DFT results

* Cu (space group Fm-3m), r2SCAN structure: r2SCAN G/A (ballistic) across (001) 1.11 ×10¹⁵ S/m², G/A (ballistic) across (110) 1.17 ×10¹⁵ S/m², G/A (ballistic) across (111) 1.12 ×10¹⁵ S/m²
* Si-doped polar orthorhombic HfO2 (Pca2₁) with Si on 6.25% of cation sites, (111) film, biaxial strain ε = +2%, one Hf30Si2O64 quasirandom cell, lowest-lying unconstrained +P to −P path found, 32 f.u.: r2SCAN+rVV10 (remark: not checked against measurements; the polar phase is strongly distorted; the path passes a structure below both polar states) energy barrier for polarization reversal 4.8 meV per formula unit
* amorphous form of InGaZnO4, O atom (bonded to 3 In and 1 Zn; 3.90 Å from the defect) at an O vacancy holding two H (charge 0; as two H on metals; the missing O was bonded to 1 Ga and 2 Zn; nearest metals Zn at 1.5 Å, Zn at 2.7 Å, Zn at 2.8 Å, Zn at 3.5 Å and Ga at 3.5 Å): LAK on r2SCAN geometries (remark: such values missed their lab check; a learned potential made the glass; the structure isn't a minimum in HSE06; includes a lasting rearrangement of the glass) electric quadrupole coupling constant C_Q of the O-17 nucleus 1.91 MHz
* clean Ru(0001), reaction HfCp(NMe2)3 → C11H22HfN3* + H* (by C-H scission; HfCp(NMe2)3 = (cyclopentadienyl)tris(dimethylamido)hafnium) at a full inhibitor layer of iodoethane (bound by EtI → C2H4* + I* + ½ H2; 2.5 per nm²), in-plane cell area 1.57 nm²: r2SCAN+rVV10 (remark: not checked against measurements; an unconfirmed saddle) apparent barrier (transition state vs. separated reactants) -0.11 eV, reaction barrier from the adsorbed state 0.83 eV, ETS(inhibited) − ETS(uninhibited), each at its best site 2.94 eV
* c-indium oxide, N-Si pair (N_{O}–Si_{In}), charge 0, C1 symmetry, local vibrational mode: the 7th highest of 7 found about its light atoms, mostly of atoms other than the defect's N and Si, in a phonon gap: r2SCAN (remark: the structure may be metastable in r2SCAN; may lie within the host's longitudinal optical band) fractional contribution to the kinetic energy of the mode from one indium atom located 2.20 Å from the defect nitrogen 0.02
* amorphous In-Ga-Zn oxide (In:Ga:Zn = 3:2:1), Ga atom (neighbours O at 1.83, 1.84, 1.86 and 1.88 Å; nearest metal Zn at 2.88 Å), defect-free, quenched sample 1: HSE06 ΔSCF on r2SCAN geometries (remark: not checked against measurements; a learned potential made the glass) core-electron binding energy shift ΔCEBE of Ga 2p from the Ga mean in the defect-free film 0.04 eV
* monoclinic ZrO2 (space group P21/c), S on O's site, in its lowest form at each charge: HSEsol (remark: not checked against measurements) lowest eigenvalue of the elastic dipole tensor in charge state +2, with the Fermi level at the VBM (positive for lattice expansion) 2.6 eV, P2 (principal elastic dipole components ordered P1 ≤ P2 ≤ P3, positive = expansive), q = +2, EF = E_VBM 9.3 eV, maximum eigenvalue of the elastic dipole tensor Pij for q = +2 and EF = E_VBM (positive = expansive) 17.2 eV
* gaseous tetrakis(ethylmethylamido)titanium (Ti(NEtMe)4), C atom (bonded to 3 H and C; one of 4 alike), in the isolated-molecule limit: r2SCAN on r2SCAN+rVV10 geometries Bader charge on C in the ground state 0.03 e, Bader charge on core-ionised C, counting the hole's positive charge -1.06 e, full span of initial-state C 1s XPS shifts within the set of like atoms (highest − lowest) 0.08 eV
* (111) surface of rhodium carrying 1.0 F per nm² on the terrace, etch step *RhF + *F → RhF2(g) (the Rh is an adatom, and takes F from the terrace), 0.99 nm² slab cell: RPBE//r2SCAN+rVV10 (remark: not checked against measurements; a higher saddle may lie on the way; its electronic state is in doubt; r2SCAN+rVV10's magnetism here may be an artefact; the open-shell product is less sure) overall activation energy with desorption included, taken as the largest climb from any state to a later one 2.10 eV
* gaseous WCl(OH)5: PBE0-D3(BJ) dipole moment μ 0.89 D, HOMO level -8.56 eV, calculated ε_LUMO − ε_HOMO 5.46 eV, zero-point vibrational correction 185.1 kJ mol⁻¹, molar entropy under standard conditions of pressure, 298 K 425 J/(mol K), harmonic frequency of the strongest IR band 658 1/cm
* Hf in place of Zr at the 180° domain wall on (100) in polar orthorhombic (Pca21) ZrO2, with the tetragonal pattern reversed and the polar layers in register, charge 0, defect at (0, 0, 0) of the non-polar parent's cell, one defect per 51 Å² of wall: r2SCAN+rVV10 (remark: not checked against measurements) defect binding energy at the domain wall, where positive values favor binding 0.004 eV, magnitude of ΔE between the domains on either side of the wall 0.000 eV
* gas-phase dissociation GeH3(NEt2) → GeH2(NEt2) + H: B2GP-PLYP-D3(BJ)//ωB97X-D3(BJ) (remark: not checked against measurements) 0 K bond dissociation energy 3.27 eV
* SrTiO3–LaScO3 perovskite superlattice with (110) orientation, 1/1 stacking of cation planes, fully relaxed cell, P21 symmetry, pseudocubic setting a ≤ b: PBEsol on r2SCAN+rVV10 geometries (remark: not checked against measurements) average a-axis dynamical effective charge of strontium 2.77 e, average Born effective charge of Sr along the b axis 2.56 e, mean cc component of the Born effective charge tensor of Sr 2.42 e, average a-axis dynamical effective charge of lanthanum 4.03 e, average Born effective charge of La along the b axis 4.31 e, mean cc component of the Born effective charge tensor of La 4.19 e
* reaction MoF5(NH2)(g) → MoF4(NH2)(g) + F(g): ωB97M-V//ωB97X-D3(BJ) (remark: not checked against measurements) 0 K bond dissociation energy 3.04 eV
* B–O bond scission via acidic hydrolysis with H3O⁺(aq) in the B(OH)F–OSi(OH)3 cluster model of borosilicate glass, 1 M etchant, 3 more waters treated explicitly, associative channel, distinct from the lowest-lying path found: ωB97M-V/C-PCM//B3LYP-D4 (remark: this method missed its lab check; probably too high, as the hydronium must stay beside the bond) ΔG‡ at 25 °C (maximum rise in G from the reactants or any prior minimum) 72.7 kJ mol⁻¹
* aqueous oxidation of the Si-Si bond of SiF-Si across the dimer of a nine-atom cage cut from Si(100) and capped with H (a cluster model of silicon) by H2O2, multistep oxidation in 1 M etchant with 3 extra explicit solvent waters: PBE0-D3(BJ)/SMD//B3LYP-D4 (remark: this method missed its lab check) Gibbs free energy of the reactant complex relative to the separated reactants at 25 °C 30.6 kJ mol⁻¹, G_rel of the intermediate (adduct, 25 °C, separated reactants as reference) 64.3 kJ mol⁻¹, G(TS2) − G(separated reactants) at 25 °C (TS2: Si–O formation, Si–Si and O–O cleavage, 2 H transfers) 71.6 kJ mol⁻¹, G(product complex) − G(separated reactants) at 25 °C -461.7 kJ mol⁻¹
* bare Mo(110), bis(ethylbenzene)molybdenum adsorbed on a full inhibitor layer of butanethiol (bound by BuSH → C4H9S* + ½ H2; 5.9 per nm²), less one molecule per cell,, 1.54 nm² cell: rev-vdW-DF2//r2SCAN+rVV10 (remark: not checked against measurements; a structure isn't fully relaxed) energy change on adsorption of the intact molecule (negative if bound) -0.56 eV
* carbon (space group Fd-3m, No. 227), [100] tensile test at a constant confining pressure of 4 GPa, other stresses relaxed, stress and strain measured from the hydrostatically compressed state: r2SCAN lateral strain ε_lat parallel to [010] at 30% axial extension 1.2 %
* gaseous SiH3(Me-amd), name: (N,N'-dimethylacetamidinato)silane: PBE0-D3(BJ)//ωB97X-D3(BJ) (remark: not checked against measurements) vertical ionization potential 8.02 eV, adiabatic ionization energy (AIE) including structural rearrangement of the cation 7.04 eV
* 211 MAX phase vanadium aluminum carbide: RPBE (remark: not checked against measurements) product of bulk resistivity and electron mean free path for current along a, with constant mean free path 9.63 ×10⁻¹⁶ Ω m², resistivity–mean free path product for transport along c, constant-λ approximation 29.3 ×10⁻¹⁶ Ω m², direction-averaged ρ₀λ product (constant mean free path approximation) 12.4 ×10⁻¹⁶ Ω m²
* amorphous Al2O3 film surface with an areal OH density of 7.2/nm², reaction O-[C4H12NSi]* + AlMe3 → O-AlMe2* + [C4H12NSi]Me (AlMe3 = trimethylaluminium) at a full inhibitor layer of bis(dimethylamino)dimethylsilane (bound by SiMe2(NMe2)2 + H* → SiC4H12N* + C2H7N; 1.8 per nm²), in-plane cell area 1.11 nm²: rev-vdW-DF2//r2SCAN+rVV10 (remark: not checked against measurements; from a constrained structure, not a true saddle; one patch of a glass that a learned potential made; the slab has a lower form) apparent barrier (transition state vs. separated reactants) 0.47 eV, reaction barrier from the adsorbed state 1.94 eV
* 3C-silicon carbide (space group F-43m, No. 216), Cu incorporated on the Si sublattice: DD-RSH-CAM nearest-neighbour Cu–C distance, charge state +1 2.02 Å, Cu off-site displacement, q = +1 0.02 Å, nearest-neighbour Cu–C distance, charge state 0 2.02 Å, Cu off-site displacement, q = 0 0.01 Å, nearest-neighbour Cu–C distance, charge state -1 1.98 Å, Cu off-site displacement, q = -1 0.11 Å
* H3PO4-assisted water attack on B(OH)F–OSi(OH)3 with B–O bond rupture in the aqueous phase (molecular model of borosilicate glass), microsolvated by 3 extra waters, 1 mol/L etchant, associative route: r2SCAN-D4/SMD//B3LYP-D4 (remark: this method missed its lab check) activation free energy at 25 °C (largest rise from the reactants or any earlier minimum, on or off the pathway) 51.7 kJ mol⁻¹, lg(k/s⁻¹) per bond from Eyring theory at 25 °C and c(etchant) = 1 mol/L 3.7
* the reaction WOCl2* → WOCl* + Cl* on W(110): optB88-vdW//rev-vdW-DF2 (remark: this method puts whole depositions too far uphill) reaction energy relative to isolated adsorbed species, without coadsorbate interactions -0.86 eV
* Hf0.5Zr0.5O2:Sm (12.5 cat%) in the monoclinic P21/c phase with compensating V_O on 3.12% of sites, zero external stress, random alloy modelled by one Hf14Zr14Sm4O62 SQS: LDA (remark: not checked against measurements) mean electronic dielectric constant 5.02
* Ga0.75Sc0.25N with 4.17% cation-site In doping in the layered-hexagonal (h-BN-type) phase, layers held planar, zero external stress, random alloy modelled by one Ga34Sc12In2N48 SQS: HSE06 on r2SCAN+rVV10 geometries (remark: not checked against measurements) ΔE relative to wurtzite 275.0 meV per formula unit
* V_O near the interface of SiO2 on Si0.75Ge0.25(110), Si0.75Ge0.25 lattice-matched in plane to Si, 2-coordinated site (all Si) in amorphous SiO2, 5.5 Å away from interface 2: HISS (remark: one site in one model; one charge is only metastable; not converged with the cell's size; the same calculation in HSE06 missed its lab check) Fermi level position above the Si0.75Ge0.25 VBM where the stable charge state changes between +2 and +1 -0.40 eV, Fermi level position above the Si0.75Ge0.25 VBM where the stable charge state changes between +2 and 0 -0.90 eV
* hydrolysis of the Si–N bond in the silicon nitride cluster model Si(NHSiH3)2F-NHSiH3 by water in aqueous solution, in neat water with 3 additional explicit waters, associative route: PBE0-D3(BJ)/SMD//B3LYP-D4 (remark: this method missed its lab check; the change with temperature is unreliable; ωB97M-V's Si-N barriers are far below those from measured etch rates) log10 k (Eyring, per bond, k in s⁻¹, 80 °C, pure water) 1.8, log10 k (Eyring, per bond, k in s⁻¹, 160 °C, pure water) 2.0
* Mo3Si (space group Pm-3n), interstitial Si: LAK + defect scattering theory (remark: not checked against measurements; a host atom left its site as it relaxed) Δρ0/c in the dilute limit 31.0 μΩ cm per at.%
* TaF5 adsorbed on amorphous HfO2 with 6.7 OH per nm², coverage 0.84 per nm², intact: r2SCAN+rVV10 (remark: one small patch, and a learned potential made the glass) E_def(surface) 2.72 eV, adsorbate preparation energy 3.30 eV, interaction energy (E_int) of the distorted fragments, adsorbate and surface -8.58 eV, nonlocal dispersion contribution to the adsorption energy -0.49 eV, change in vibrational zero-point energy (ZPE) due to adsorption 0.05 eV, largest harmonic wavenumber of the adsorbed species 691 1/cm
* reaction cyclo[C(CH)CHCHCHCH]* → cyclo[CCHCHCHCH]* + CH* on Ni-terminated δ-Ni2Si(100) (axes b < a < c): harmonic transition-state theory on r2SCAN+rVV10//rev-vdW-DF2 (remark: the same calculation in rev-vdW-DF2 missed its lab check on barriers) log10(k1/s⁻¹), forward step, T = 200 °C -8.8, log10(k1/s⁻¹), forward step, T = 300 °C -5.0, log10(k1/s⁻¹), forward step, T = 400 °C -2.3, log10 of the reverse rate coefficient in s⁻¹ per surface site at 300 °C, for unit coverages of the reacting species 2.3
* bcc Mo(110) / Hf-terminated CuAl2-type Hf2Si(110) junction, ordered bottom → top, 10:3 lateral supercell, strained ≤1%, close-packed directions in parallel: LAK + Landauer transport (remark: the same calculation in r2SCAN missed its lab check on sharp joins of pure metals; an idealized interface; a lower structure may exist) resistance-area product 5.00 fΩ m², average electron reflection coefficient, incident from the bottom Mo 87.5 %, mean R for electrons entering the interface from the upper Hf2Si 48.4 %, Landauer conductance divided by cross-sectional area 0.1360 ×10¹⁵ S/m²